When the gas-phase dissociative ionization e⁻ + Pt(PF3) → Pt⁺ + PF3 + 2 e⁻ is calculated with r2SCAN-D4//ωB97X-D3(BJ) (remark: not checked against measurements; includes a large, rough spin-orbit shift), the thermochemical onset at 0 K is 12.42 eV.